First-principles data

CdSnAsP (Cc, monoclinic)
functional: PBEsol
bulk modulus: 59 GPa

SrPd2PAs (P4mm)
functional: PET-OMat-S (machine-learned potential)
bulk modulus: 80 GPa

WGeSi (I4mm, tetragonal)
functional: PET-MAD-S 1.6 (machine-learned potential)
elastic constant C44: 153.8 GPa

SnGeN2(010) (Ima2, orthorhombic), thickness t = 7.8 Å
functional: LDA
remark: doubtful: it includes the strain energy of another functional's geometry
surface energy: 1.21 J/m²